Calculated properties

Task: estimate the r²SCAN result for Mg3Rh7P4 (C2/m).
Answer: dNN(Rh–P) 2.24 angstrom, dNN(Mg–P) 2.69 angstrom and dNN(Mg–Rh) 2.73 angstrom